{"compound": "Y3Fe8Ni", "space_group": "R-3m, rhombohedral", "method": "r2SCAN", "lattice constant a [Å]": 5.134, "lattice constant c [Å]": 24.59}
{"compound": "YNiAl5", "space_group": "P4/mmm, tetragonal", "method": "LDA", "density of states within about 0.4 eV of the Fermi level [states/eV per atom]": 0.322}
{"compound": "ScCoTiSi2", "space_group": "C2/m", "method": "r2SCAN", "density of states within about 0.2 eV of the Fermi level [states/eV per atom]": 0.522}
{"compound": "NbW3Mo2", "space_group": "Imma", "system": "(110) surface, 8.1 Å film", "method": "vdW-DF3-opt2", "density of states within about 0.2 eV of the Fermi level [states/eV per atom]": 0.800}
{"compound": "TiTaFeCo", "space_group": "F-43m, cubic", "method": "MACE-MPA-0 (machine-learned potential)", "shear modulus (Hill average) [GPa]": 52.92, "Young's modulus (Hill average) [GPa]": 144.7, "elastic constant C11 [GPa]": 240.1, "elastic constant C12 [GPa]": 152.3, "elastic constant C44 [GPa]": 59.96, "Poisson's ratio (Hill average)": 0.367}
{"compound": "Ti3Co5B2", "space_group": "P4/mbm, tetragonal", "system": "C_i[0], 40-atom cell, from the pure elements", "method": "r2SCAN", "remark": "doubtful", "defect formation energy [eV]": 1.01}
{"compound": "Sc3Pt7Si4", "space_group": "P-1", "system": "Zr substituting for Sc (16-fold site), 1 in 6", "method": "MACE-MPA-0 (machine-learned potential)", "substitution energy [eV]": 0.20}
{"compound": "Zr3SiO", "space_group": "Cmcm, orthorhombic", "method": "HSE06", "bulk modulus [GPa]": 167}
{"compound": "Ca2SiO4", "space_group": "C2/c", "method": "MVS", "calculated smallest direct gap [eV]": 5.598}
{"compound": "NbMoRuC", "space_group": "P-6m2", "method": "PBEsol", "energy of formation [eV/atom]": -0.20}
{"compound": "In5As4Sb", "space_group": "Imm2", "system": "(100) surface, 4.4 Å film", "method": "HSE06", "ionization energy [eV]": 5.43}
{"compound": "CdIn2Se4", "space_group": "I-42m", "system": "neutral In vacancy (site 2 of 2), 28-atom cell", "method": "AM05", "net spin moment of the cell [μB]": 1.001, "largest spin moment on one atom [μB]": 0.199}